* Ge3Si7 (R3m, no. 160), +0.75% (0001) biaxial strain: r2SCAN cell volume per atom 21 Å^3/atom
* AgCuHgGeSe4 (I-4, no. 82), -1% (100) biaxial strain: r2SCAN cell volume per atom 25 Å^3/atom
* Ti2CuAl3 (R-3m, no. 166), +0.75% (11-20) biaxial strain: r2SCAN magnetic moment per atom 0.3 μB/atom
* CsRbP2F8 (C2, no. 5): PBEsol Debye temperature from elastic wave velocities 143.8 K